Computed values

1. zinc blende SiGe: optB88-vdW energy relative to the Cm phase 10.05 meV/atom